Computed values

[PET-OMat-S (machine-learned potential)] intermetallic RhPdIn2 (P4/mmm, No. 123), P4/mmm (form 1) before relaxation: bulk elastic modulus = 125 GPa